Computed values

Formula	Space group	System	Method	Result
CsRbKAs7	P1	-	r²SCAN	density 3.47 g/cm³; energy above competing phases 30 meV/atom; cohesive energy 2.68 eV/atom
trirutile-type LiV2F6	-	-	r²SCAN	density 3.69 g/cm³; cohesive energy 5.03 eV/atom; states at Fermi level 0.307 per eV per atom
MnCoB	P4/mbm	no spin	r²SCAN	density 8.18 g/cm³; cohesive energy 4.77 eV/atom; states at Fermi level 1.18 per eV per atom
SrPt(CN)4	I41/a	-	r²SCAN	density 3.86 g/cm³; energy above competing phases 159 meV/atom; cohesive energy 5.95 eV/atom
BaMgTi2O6	R3	-	r²SCAN	density 4.90 g/cm³; energy above competing phases 131 meV/atom; cohesive energy 6.21 eV/atom
Cs2FeO(AsO4)	Ama2	-	r2SCAN+U	density 4.23 g/cm³; energy above competing phases 9 meV/atom
Tl3La2Br12Cl3	R32	-	r2SCAN+rVV10	density 2.70 g/cm³; cohesive energy 3.12 eV/atom
Rb2CrI4	Cmce	-	r2SCAN+rVV10	density 4.20 g/cm³; energy above competing phases 8 meV/atom; cohesive energy 2.83 eV/atom
KGa3	I-4m2	-	GGA-PBE	density 4.10 g/cm³; cohesive energy 2.36 eV/atom
Cs2LiAlF6	Fm-3m	-	r2SCAN+rVV10	density 4.61 g/cm³; energy above competing phases 67 meV/atom; cohesive energy 4.66 eV/atom
Sr2NiNbO6	P4/m	-	r²SCAN	density 5.81 g/cm³; energy above competing phases 24 meV/atom; cohesive energy 5.83 eV/atom; states at Fermi level 0.11 per eV per atom
Th2IrCl2	P-3m1	-	r2SCAN+rVV10	density 8.59 g/cm³; cohesive energy 6.34 eV/atom; states at Fermi level 0.576 per eV per atom
CuTe2Cl	P21/c	-	GGA-PBE	density 4.78 g/cm³; energy above competing phases -42 meV/atom; cohesive energy 2.73 eV/atom
Hg3Ni2Te2Cl6	P-3m1	-	GGA-PBE	density 5.29 g/cm³; energy above competing phases 2 meV/atom; cohesive energy 2.35 eV/atom
HfZrCl8	Pma2	-	GGA-PBE	density 2.22 g/cm³; energy above competing phases 30 meV/atom; cohesive energy 4.24 eV/atom
LiGdS2	R-3m	-	r²SCAN	density 4.53 g/cm³; energy above competing phases -32 meV/atom; cohesive energy 4.95 eV/atom